Computed values

| crystal | case | theory | remark | C_Q(⁶⁷Zn) [MHz] |
|---|---|---|---|---|
| amorphous form of InGaZnO₄ | Zn atom (bonded to 4 O; 2.29 Å from the defect) at interstitial H (charge -1; as H on metal; nearest metals Ga at 1.5 Å, Zn at 2.3 Å, Ga at 2.5 Å, Ga at 2.9 Å and Zn at 3.0 Å) | HSE06 on r2SCAN geometries | such values missed their lab check; a learned potential made the glass; the structure isn't a minimum in HSE06; usually not the lowest form at this charge | 12.8 |